## rutile (TiO2), (110) facet, 6.5 Å thick
HSE06 results
electron affinity: 4.6 eV
experimental value: TiO2 (rutile, P42/mnm): electron affinity 4 eV (single crystal, vacuum-reduced n-type, derived using Au work function 4.9 eV, Au Schottky barrier height)

## tetragonal FeCo3 (P4/nmm), neutral Co monovacancy (next to 9 Co and 5 Fe), Fe-rich limit, 32-atom supercell
PBEsol results
defect formation energy: 1.6 eV

## tetragonal Fe (I4/mmm), Pb substitutional, substituted fraction x = 1/36
PBEsol results
remark: doubtful
mean distance from the doped site to its 12 nearest neighbours: 2.601 Å

## rhombohedral Mg2STe (R3m), (11-20) facet, 12.8 Å thick
PBEsol results
calculated smallest direct gap: 2.095 eV

## monoclinic Ag2FeSnSe2S2 (Pc)
PET-OMat-S (machine-learned potential) results
remark: not the ground state
volume: 25 Å³ per atom

## La2GaAl5 (Amm2), (010) surface, 13.2 Å film
r2SCAN+SOC results
remark: doubtful
density of states within about 0.2 eV of the Fermi level: 0.465 states/eV per atom

## D019 Ti3Sn
HSE06 results
density of states within about 0.4 eV of the Fermi level: 0.783 states/eV per atom

## Ga2B4As3Sb3 (P3m1), neutral As-on-B antisite (site 2 of 4), 36-atom cell
HSE06 results
remark: doubtful
net spin moment of the cell: 0.000 μB

## A15 W, Ca substitutional (12-fold site), substituted fraction x = 1/32
MS0 results
remark: doubtful: it includes the strain energy of another functional's geometry
substitution energy: 5.4 eV

## tetragonal Ba7Bi3O2 (I4/mmm), neutral O monovacancy, simulation box of 24 atoms
LDA results
density of states within about 0.4 eV of the Fermi level: 0.660 states/eV per atom

## monoclinic YScGe2O7 (C2), neutral Sc-on-Ge antisite defect, simulation box of 33 atoms
r²SCAN results
net spin moment of the cell: 1 μB
largest spin moment on one atom: 0.560 μB

## hexagonal NbSe2 (P63/mmc), Br-on-Se substitution (site 2 of 2), substituted fraction x = 1/32
MS0 results
remark: doubtful: it includes the strain energy of another functional's geometry
substitution energy: -0.6 eV

## MnGa (R-3m), Pb substituting for Ga (site 2 of 3), 1 in 13
PBEsol results
remark: doubtful
net spin moment of the cell: 21.67 μB

## Y3AuZn2AlGa2 (Amm2)
MACE-MPA-0 (machine-learned potential) results
energy of formation: -0.6 eV per atom

## K2PtCl6-type Rb2HfCl6
HSE06 results
calculated widest gap near the Fermi level: 5.478 eV
calculated gap between filled and empty levels: 5.478 eV

## TiAl3-type Pd3In (I4/mmm), Cu-on-In substitution, substituted fraction x = 1/8
r2SCAN+rVV10 results
remark: doubtful
substitution energy: 2.0 eV